Y6NiGe2 (space group P-62m), -2% biaxial strain in the (10-10) plane by r²SCAN -> lattice constant c 4.145 Å, density 5.513 g/cm³, mean distance to the nearest neighbour 2.968 Å, shortest distance from Y to its first shell of neighbours 2.854 Å, longest distance from Y to its first shell of neighbours 3.548 Å, strain normal to the (10-10) plane 2.307 %